Simulation summary

Calculations on ZnTi₂Hf (P4/mmm) with r²SCAN yield an unscreened Drude ħω_p of 2.56 eV, a lowest principal unscreened plasma frequency of 2.25 eV, a lowest plasmon energy ħω_pl of 6.65 eV, a plasmonic FOM (−Re ε/Im ε) at 633 nm of 0.18, a solar-weighted absorptance of an optically thick sample of 40 % and a visible transmittance T_vis at a film thickness of 10 nm of 22 %. Calculations on Rh₆SrGe₄ (P6̄m2) with r²SCAN yield an unscreened Drude ħω_p of 3.17 eV, a lowest principal unscreened plasma frequency of 3.07 eV, a lowest plasmon energy ħω_pl of 16.74 eV, a solar-weighted absorptance of an optically thick sample of 44 %, a visible transmittance T_vis at a film thickness of 10 nm of 24 % and a width of the energy range where the principal components of Re ε differ in sign of 0.00 eV.